Calculated properties

Q: What does r2SCAN give for Sr4La3Ge13 [Cmcm]?
A: The formation energy is -0.6 eV atom⁻¹.

Q: What does r2SCAN+rVV10 give for the (210) SnS surface [P213]?
A: The surface energy γ is 0.4 J/m².

Q: What does an optimally tuned hybrid (PBE-based) give for matlockite-type BiOI?
A: The optimally tuned αSR is 34.4 % and the WF spread Ω for the orbital used to tune the hybrid is 3.28 Å².

Task: estimate the r2SCAN result for Ba3Sc2O6 [I4/mmm].
Answer: average volume per atom 17 A^3/atom